dried amorphous SiO2, with strained, exposed Si and 1.4 free OH per nm², C atom (bonded to H, C and N; one of 2 alike) of intact adsorbed imidazole, coverage 0.69 per nm² | r2SCAN ΔSCF on r2SCAN+rVV10 geometries (remark: not checked against measurements; one small patch, and a learned potential made the glass; the surface is metastable, as it has a lower form) | core-level C 1s binding-energy shift (relative to C bonded to H, C and N in gaseous imidazole, a mean over 2 such atoms): 1.59 eV | initial-state part of the C 1s shift (relative to C bonded to H, C and N in gaseous imidazole, a mean over 2 such atoms): 2.35 eV | final-state (screening) part of the C 1s shift (relative to C bonded to H, C and N in gaseous imidazole, a mean over 2 such atoms): -0.76 eV